DFT-r2SCAN gives Zn3WN4 (I-42m) (at 600 K) a cubic force at classical thermal amplitudes (% of harmonic) of 22, a percent 4-phonon contribution to τ⁻¹ of heat-carrying phonons of 18 and a Wigner coherence term as a percentage of total κL of 1. r²SCAN+U predicts that monoclinic Fe2PdO5 (C2/c, No. 15) (at T = 600 K) has a cubic force at classical thermal amplitudes (% of harmonic) of 20, a percent 4-phonon contribution to τ⁻¹ of heat-carrying phonons of 12 and a Wigner coherence term as a percentage of total κL of 14. DFT-r2SCAN gives tetragonal BeSiP2 (I-42d, No. 122) (at T = 300 K) a cubic force at classical thermal amplitudes (% of harmonic) of 14, a percent 4-phonon contribution to τ⁻¹ of heat-carrying phonons of 5 and a Wigner coherence term as a percentage of total κL of 0.00. DFT-r2SCAN predicts that rhombohedral BaNb2O3(PO4)2 (R-3c, No. 167) (at T = 300 K) has a cubic force at classical thermal amplitudes (% of harmonic) of 13, a percent 4-phonon contribution to τ⁻¹ of heat-carrying phonons of 18 and a Wigner coherence term as a percentage of total κL of 32.